Computed values

1. MnTa (100) surface in #65, slab thickness = 11.1 Å: r²SCAN magnetization M 0.97 μB per atom
2. AlInMgO4 (11-20) surface in #160, slab thickness = 4.9 Å: PBE ionization energy 5.72 eV